DFT results

| crystal | symmetry | system | theory | remark | result |
|---|---|---|---|---|---|
| InNiO3 | R3c | (11-20) facet, 10.4 Å film | r²SCAN+rVV10 | - | largest spin moment on one atom 1.051 μB |
| Hf3TiAs4 | P3m1 | (11-20) facet, 3.7 Å film | HSE06 | doubtful: it includes the strain energy of another functional's geometry | surface energy 1.07 J/m2 |